At the transition-state theory on optB88-vdW//r²SCAN+rVV10 (no better than guessing on published processes) level, the initial uptake of tetrakis(dimethylamido)zirconium with no inhibitor on bare TiN(100) versus hydroxylated monoclinic ZrO2(-111), with 4.5 bridging OH per nm² (10 Pa precursor partial pressure) (remark: r2SCAN+rVV10 missed its lab check on sticking probabilities; first steps on ideal surfaces, not a film's selectivity; this approach missed its lab check on selectivity; uptake on TiN(100) may be too high; uptake on ZrO2 may be too high) shows a decimal log of the ratio of uptake rates on TiN(100) and on ZrO₂ at 150 °C of 0.0, a decimal log of the ratio of uptake rates on TiN(100) and on ZrO₂ at 250 °C of 0.0 and a decimal log of the ratio of uptake rates on TiN(100) and on ZrO₂ at 350 °C of 0.0.